Computed values

At the hybrid DFT (HSE06) level, V(In)-mediated Sn(In) diffusion in zinc-blende InP (path: the lowest for long-range travel, charge -2) (remark: the same calculation in r2SCAN missed its lab check) shows a ΔVm (> 0 if the migration barrier rises under compression) of 0.7 Å³, a strain derivative of the migration barrier for biaxial strain in the (001) plane (tensile positive), minimum over orientations of -54 meV/%, a biaxial strain sensitivity of the activation energy for migration, (001) plane, tension positive, signed maximum over orientations of 100 meV/%, a minimum strain derivative of the migration barrier over orientations, uniaxial stress along [110] (tensile strain positive) of -31 meV/% and a highest change in migration barrier per unit tensile strain over all orientations, uniaxial stress along [110] of 60 meV/%. At the DFT (r2SCAN) level, Mg(i) migration in wurtzite GaN (path: the lowest for long-range travel, charge +2) (remark: a rival form or path lies close; not checked against measurements) shows a ΔVm (> 0 if the migration barrier rises under compression) of 5.3 Å³, a rate of change of the diffusion barrier with equibiaxial tensile strain in the (001) plane of -175 meV/% and a strain coefficient of the migration energy under uniaxial tension along [100] of -59 meV/%. According to DFT (PBEsol), V(O)-mediated S(O) diffusion in corundum (Al2O3) (path: the lowest for long-range travel, charge +2) (remark: a rival form or path lies close; not checked against measurements) has a ΔVm (> 0 if the migration barrier rises under compression) of 4.2 Å³, a rate of change of the diffusion barrier with equibiaxial tensile strain in the (001) plane of -191 meV/%, a minimum strain derivative of the migration barrier over orientations, uniaxial stress along [100] (tensile strain positive) of -101 meV/% and a highest change in migration barrier per unit tensile strain over all orientations, uniaxial stress along [100] of -26 meV/%. At the DFT (r2SCAN) level, Zn(i) migration in monoclinic O2Zr (P21/c) (path: the lowest for long-range travel within one plane, charge +2) (remark: a rival form or path lies close; not checked against measurements) shows a ΔVm (> 0 if the migration barrier rises under compression) of 6.3 Å³, a rate of change of the diffusion barrier with equibiaxial tensile strain in the (001) plane of -114 meV/% and a strain coefficient of the migration energy under uniaxial tension along [100] of 12 meV/%. According to DFT (r2SCAN), F(i) migration in cubic C (Fd-3m) (path: the lowest for long-range travel, charge +1) (remark: a change of spin could lower the barrier; this method missed its lab check) has a ΔVm (> 0 if the migration barrier rises under compression) of 1.6 Å³, a strain derivative of the migration barrier for biaxial strain in the (001) plane (tensile positive), minimum over orientations of -169 meV/%, a biaxial strain sensitivity of the activation energy for migration, (001) plane, tension positive, signed maximum over orientations of 90 meV/%, a minimum strain derivative of the migration barrier over orientations, uniaxial stress along [110] (tensile strain positive) of -103 meV/% and a highest change in migration barrier per unit tensile strain over all orientations, uniaxial stress along [110] of 192 meV/%. According to DFT (r2SCAN), H migration by the interstitial mechanism in HfZrO4 (Pc) (an ordered alloy, path: the lowest for long-range travel along one line, charge -1) (remark: a rival form or path lies close; not checked against measurements) has a ΔVm (> 0 if the migration barrier rises under compression) of -1.9 Å³, a rate of change of the diffusion barrier with equibiaxial tensile strain in the (001) plane of 116 meV/% and a strain coefficient of the migration energy under uniaxial tension along [100] of -13 meV/%. At the DFT (r2SCAN) level, V(O)-mediated C(O) diffusion in anatase O2Ti (path: the lowest for long-range travel along one line, charge 0) (remark: a rival form or path lies close; not checked against measurements) shows a ΔVm (> 0 if the migration barrier rises under compression) of 1.2 Å³, a rate of change of the diffusion barrier with equibiaxial tensile strain in the (001) plane of -33 meV/%, a minimum strain derivative of the migration barrier over orientations, uniaxial stress along [100] (tensile strain positive) of -63 meV/% and a highest change in migration barrier per unit tensile strain over all orientations, uniaxial stress along [100] of 36 meV/%. At the DFT (r2SCAN) level, Sn migration by the interstitial mechanism in HfO2 (Pca21) (path: the lowest for long-range travel along one line, charge 0) (remark: a rival form or path lies close; not checked against measurements) shows a ΔVm (> 0 if the migration barrier rises under compression) of -1.9 Å³, a rate of change of the diffusion barrier with equibiaxial tensile strain in the (001) plane of 30 meV/% and a strain coefficient of the migration energy under uniaxial tension along [100] of -9 meV/%. According to hybrid DFT (HSE06), Al migration by the interstitial mechanism in diamond-cubic Ge (Fd-3m) (path: the lowest for long-range travel, charge +1) (remark: the same calculation in r2SCAN missed its lab check) has a ΔVm (> 0 if the migration barrier rises under compression) of 3.7 Å³, a rate of change of the diffusion barrier with equibiaxial tensile strain in the (001) plane of -22 meV/%, a minimum strain derivative of the migration barrier over orientations, uniaxial stress along [110] (tensile strain positive) of -37 meV/% and a highest change in migration barrier per unit tensile strain over all orientations, uniaxial stress along [110] of 15 meV/%. According to DFT (PBEsol), H migration by the interstitial mechanism in ZnTe (F-43m) (path: the lowest for long-range travel, charge -1) (remark: a rival form or path lies close; not checked against measurements) has a ΔVm (> 0 if the migration barrier rises under compression) of -2.5 Å³, a strain derivative of the migration barrier for biaxial strain in the (001) plane (tensile positive), minimum over orientations of -95 meV/%, a biaxial strain sensitivity of the activation energy for migration, (001) plane, tension positive, signed maximum over orientations of 58 meV/%, a minimum strain derivative of the migration barrier over orientations, uniaxial stress along [110] (tensile strain positive) of -116 meV/% and a highest change in migration barrier per unit tensile strain over all orientations, uniaxial stress along [110] of 29 meV/%. According to DFT (PBEsol), F migration by the interstitial mechanism in cubic Y2O3 (Ia-3) (path: the lowest for long-range travel, charge -1) (remark: a rival form or path lies close; not checked against measurements) has a ΔVm (> 0 if the migration barrier rises under compression) of 2.8 Å³, a strain derivative of the migration barrier for biaxial strain in the (001) plane (tensile positive), minimum over orientations of -67 meV/%, a biaxial strain sensitivity of the activation energy for migration, (001) plane, tension positive, signed maximum over orientations of 25 meV/%, a minimum strain derivative of the migration barrier over orientations, uniaxial stress along [110] (tensile strain positive) of -67 meV/% and a highest change in migration barrier per unit tensile strain over all orientations, uniaxial stress along [110] of 28 meV/%. At the RPBE level, V(Co)-mediated Ti(Co) diffusion in hcp Co (P63/mmc) (path: the lowest for long-range travel) (remark: a rival form or path lies close; this method missed its lab check) shows a ΔVm (> 0 if the migration barrier rises under compression) of 2.3 Å³, a rate of change of the diffusion barrier with equibiaxial tensile strain in the (001) plane of -24 meV/%, a minimum strain derivative of the migration barrier over orientations, uniaxial stress along [100] (tensile strain positive) of -43 meV/% and a highest change in migration barrier per unit tensile strain over all orientations, uniaxial stress along [100] of 50 meV/%. At the DFT (PBEsol) level, Si(i) migration in A-type La2O3 (path: the lowest for long-range travel within one plane, charge 0) (remark: a rival form or path lies close; not checked against measurements) shows a ΔVm (> 0 if the migration barrier rises under compression) of 3.9 Å³, a rate of change of the diffusion barrier with equibiaxial tensile strain in the (001) plane of 36 meV/%, a minimum strain derivative of the migration barrier over orientations, uniaxial stress along [100] (tensile strain positive) of -24 meV/% and a highest change in migration barrier per unit tensile strain over all orientations, uniaxial stress along [100] of 63 meV/%. At the DFT (r2SCAN) level, V(O)-mediated F(O) diffusion in c-In2O3 (path: the lowest for long-range travel, charge +3) (remark: the pair may not be bound; a rival form or path lies close; not checked against measurements) shows a ΔVm (> 0 if the migration barrier rises under compression) of 3.1 Å³, a strain derivative of the migration barrier for biaxial strain in the (001) plane (tensile positive), minimum over orientations of -68 meV/%, a biaxial strain sensitivity of the activation energy for migration, (001) plane, tension positive, signed maximum over orientations of -3 meV/%, a minimum strain derivative of the migration barrier over orientations, uniaxial stress along [110] (tensile strain positive) of -48 meV/% and a highest change in migration barrier per unit tensile strain over all orientations, uniaxial stress along [110] of 30 meV/%. According to DFT (r2SCAN), C(i) migration in cubic BN (F-43m) (path: the lowest for long-range travel, charge 0) (remark: a rival form or path lies close; not checked against measurements) has a ΔVm (> 0 if the migration barrier rises under compression) of -0.1 Å³, a strain derivative of the migration barrier for biaxial strain in the (001) plane (tensile positive), minimum over orientations of -114 meV/%, a biaxial strain sensitivity of the activation energy for migration, (001) plane, tension positive, signed maximum over orientations of 181 meV/%, a minimum strain derivative of the migration barrier over orientations, uniaxial stress along [110] (tensile strain positive) of -168 meV/% and a highest change in migration barrier per unit tensile strain over all orientations, uniaxial stress along [110] of 120 meV/%. At the DFT (r2SCAN) level, N migration by the interstitial mechanism in zinc-blende GaAs (F-43m) (path: the lowest for long-range travel, charge 0) (remark: this method missed its lab check) shows a ΔVm (> 0 if the migration barrier rises under compression) of 1.5 Å³, a strain derivative of the migration barrier for biaxial strain in the (001) plane (tensile positive), minimum over orientations of -50 meV/%, a biaxial strain sensitivity of the activation energy for migration, (001) plane, tension positive, signed maximum over orientations of 77 meV/%, a minimum strain derivative of the migration barrier over orientations, uniaxial stress along [110] (tensile strain positive) of -32 meV/% and a highest change in migration barrier per unit tensile strain over all orientations, uniaxial stress along [110] of 43 meV/%. At the hybrid DFT (HSE06) level, In migration by the interstitial mechanism in MgO (Fm-3m) (path: the lowest for long-range travel, charge +1) (remark: a rival form or path lies close; not checked against measurements) shows a ΔVm (> 0 if the migration barrier rises under compression) of 3.2 Å³, a strain derivative of the migration barrier for biaxial strain in the (001) plane (tensile positive), minimum over orientations of -285 meV/%, a biaxial strain sensitivity of the activation energy for migration, (001) plane, tension positive, signed maximum over orientations of 74 meV/%, a minimum strain derivative of the migration barrier over orientations, uniaxial stress along [110] (tensile strain positive) of -181 meV/% and a highest change in migration barrier per unit tensile strain over all orientations, uniaxial stress along [110] of 35 meV/%. At the DFT (r2SCAN) level, F(i) migration in hexagonal close-packed Ru (path: the lowest for long-range travel along one line) (remark: the same calculation in PBEsol missed its lab check) shows a ΔVm (> 0 if the migration barrier rises under compression) of -0.1 Å³, a rate of change of the diffusion barrier with equibiaxial tensile strain in the (001) plane of -271 meV/% and a strain coefficient of the migration energy under uniaxial tension along [100] of -100 meV/%. At the DFT (PBEsol) level, Co(i) migration in monoclinic InGaZnO4 (indium gallium zinc oxide) (P2/m) (with its cations ordered, path: the lowest for long-range travel along one line, charge +2) (remark: a rival form or path lies close; not checked against measurements) shows a ΔVm (> 0 if the migration barrier rises under compression) of -1.1 Å³. According to DFT (PBEsol), S(i) migration in β-N4Si3 (path: the lowest for long-range travel along one line, charge -2) (remark: a rival form or path lies close; not checked against measurements) has a ΔVm (> 0 if the migration barrier rises under compression) of -0.1 Å³, a rate of change of the diffusion barrier with equibiaxial tensile strain in the (001) plane of -1 meV/%, a minimum strain derivative of the migration barrier over orientations, uniaxial stress along [100] (tensile strain positive) of -31 meV/% and a highest change in migration barrier per unit tensile strain over all orientations, uniaxial stress along [100] of 26 meV/%. According to DFT (PBEsol), Fe vacancy hopping in bcc Fe (path: a nearest-neighbour hop) (remark: the same calculation in RPBE missed its lab check) has a ΔVm (> 0 if the migration barrier rises under compression) of -0.1 Å³, a strain derivative of the migration barrier for biaxial strain in the (110) plane (tensile positive), minimum over orientations of -29 meV/%, a biaxial strain sensitivity of the activation energy for migration, (110) plane, tension positive, signed maximum over orientations of 32 meV/% and a strain coefficient of the migration energy under uniaxial tension along [100] of 0 meV/%. At the RPBE level, V(Rh)-mediated Ag(Rh) diffusion in fcc Rh (path: the lowest for long-range travel) (remark: the same calculation in PBEsol missed its lab check) shows a ΔVm (> 0 if the migration barrier rises under compression) of 3.0 Å³, a strain derivative of the migration barrier for biaxial strain in the (111) plane (tensile positive), minimum over orientations of -85 meV/%, a biaxial strain sensitivity of the activation energy for migration, (111) plane, tension positive, signed maximum over orientations of -50 meV/%, a minimum strain derivative of the migration barrier over orientations, uniaxial stress along [100] (tensile strain positive) of -121 meV/% and a highest change in migration barrier per unit tensile strain over all orientations, uniaxial stress along [100] of 44 meV/%. According to DFT (r2SCAN), Co(i) migration in wurtzite OZn (path: the lowest for long-range travel within one plane, charge +2) (remark: a rival form or path lies close; a doubtful electronic state; not checked against measurements) has a ΔVm (> 0 if the migration barrier rises under compression) of 7.1 Å³. At the DFT (PBEsol) level, C(i) migration in alpha-W (path: the lowest for long-range travel) (remark: this method missed its lab check) shows a ΔVm (> 0 if the migration barrier rises under compression) of 1.2 Å³, a strain derivative of the migration barrier for biaxial strain in the (110) plane (tensile positive), minimum over orientations of -77 meV/%, a biaxial strain sensitivity of the activation energy for migration, (110) plane, tension positive, signed maximum over orientations of 68 meV/%, a minimum strain derivative of the migration barrier over orientations, uniaxial stress along [100] (tensile strain positive) of -78 meV/% and a highest change in migration barrier per unit tensile strain over all orientations, uniaxial stress along [100] of 124 meV/%. At the hybrid DFT (HSE06) level, V(O)-mediated C(O) diffusion in wurtzite BeO (path: the lowest for long-range travel within one plane, charge 0) (remark: a rival form or path lies close; not checked against measurements) shows a ΔVm (> 0 if the migration barrier rises under compression) of 4.0 Å³, a rate of change of the diffusion barrier with equibiaxial tensile strain in the (001) plane of -112 meV/%, a minimum strain derivative of the migration barrier over orientations, uniaxial stress along [100] (tensile strain positive) of -67 meV/% and a highest change in migration barrier per unit tensile strain over all orientations, uniaxial stress along [100] of -10 meV/%. At the DFT (r2SCAN) level, V(Si)-mediated Al(Si) diffusion in diamond cubic Si (path: the lowest for long-range travel, charge 0) (remark: this method missed its lab check) shows a ΔVm (> 0 if the migration barrier rises under compression) of 2.4 Å³, a strain derivative of the migration barrier for biaxial strain in the (001) plane (tensile positive), minimum over orientations of -35 meV/%, a biaxial strain sensitivity of the activation energy for migration, (001) plane, tension positive, signed maximum over orientations of -1 meV/%, a minimum strain derivative of the migration barrier over orientations, uniaxial stress along [110] (tensile strain positive) of -89 meV/% and a highest change in migration barrier per unit tensile strain over all orientations, uniaxial stress along [110] of 65 meV/%. At the DFT (PBEsol) level, V(Al)-mediated Zr(Al) diffusion in fcc Al (path: the lowest for long-range travel) (remark: this method missed its lab check) shows a ΔVm (> 0 if the migration barrier rises under compression) of -1.0 Å³, a strain derivative of the migration barrier for biaxial strain in the (111) plane (tensile positive), minimum over orientations of -7 meV/%, a biaxial strain sensitivity of the activation energy for migration, (111) plane, tension positive, signed maximum over orientations of 18 meV/%, a minimum strain derivative of the migration barrier over orientations, uniaxial stress along [100] (tensile strain positive) of -85 meV/% and a highest change in migration barrier per unit tensile strain over all orientations, uniaxial stress along [100] of 45 meV/%. According to DFT (r2SCAN), C migration by the interstitial mechanism in wurtzite AlN (P63mc) (path: the lowest for long-range travel within one plane, charge +2) (remark: a rival form or path lies close; not checked against measurements) has a ΔVm (> 0 if the migration barrier rises under compression) of -4.0 Å³, a rate of change of the diffusion barrier with equibiaxial tensile strain in the (001) plane of 134 meV/%, a minimum strain derivative of the migration barrier over orientations, uniaxial stress along [100] (tensile strain positive) of -23 meV/% and a highest change in migration barrier per unit tensile strain over all orientations, uniaxial stress along [100] of 132 meV/%. At the DFT (PBEsol) level, F(i) migration in face-centered cubic Ir (path: the lowest for long-range travel) (remark: this method missed its lab check) shows a ΔVm (> 0 if the migration barrier rises under compression) of -0.1 Å³, a strain derivative of the migration barrier for biaxial strain in the (111) plane (tensile positive), minimum over orientations of -15 meV/%, a biaxial strain sensitivity of the activation energy for migration, (111) plane, tension positive, signed maximum over orientations of 19 meV/%, a minimum strain derivative of the migration barrier over orientations, uniaxial stress along [100] (tensile strain positive) of -17 meV/% and a highest change in migration barrier per unit tensile strain over all orientations, uniaxial stress along [100] of 37 meV/%. According to DFT (PBEsol), Zn(i) migration in α-quartz O2Si (path: the lowest for long-range travel along one line, charge 0) (remark: a rival form or path lies close; not checked against measurements) has a ΔVm (> 0 if the migration barrier rises under compression) of 5.3 Å³, a rate of change of the diffusion barrier with equibiaxial tensile strain in the (001) plane of -29 meV/%, a minimum strain derivative of the migration barrier over orientations, uniaxial stress along [100] (tensile strain positive) of -23 meV/% and a highest change in migration barrier per unit tensile strain over all orientations, uniaxial stress along [100] of 3 meV/%. At the RPBE level, V(Mo)-mediated Ag(Mo) diffusion in bcc Mo (path: the lowest for long-range travel) (remark: the same calculation in PBEsol missed its lab check) shows a ΔVm (> 0 if the migration barrier rises under compression) of 0.4 Å³, a strain derivative of the migration barrier for biaxial strain in the (110) plane (tensile positive), minimum over orientations of -56 meV/%, a biaxial strain sensitivity of the activation energy for migration, (110) plane, tension positive, signed maximum over orientations of 54 meV/%, a minimum strain derivative of the migration barrier over orientations, uniaxial stress along [100] (tensile strain positive) of -8 meV/% and a highest change in migration barrier per unit tensile strain over all orientations, uniaxial stress along [100] of 5 meV/%. At the DFT (PBEsol) level, Zr migration by the vacancy mechanism in MnP-type NiSi (Pnma) (path: the lowest for long-range travel along one line, on Ni's site, paired with a vacancy of Ni) (remark: a rival form or path lies close; not checked against measurements) shows a ΔVm (> 0 if the migration barrier rises under compression) of 6.9 Å³, a rate of change of the diffusion barrier with equibiaxial tensile strain in the (001) plane of -187 meV/% and a strain coefficient of the migration energy under uniaxial tension along [100] of -171 meV/%.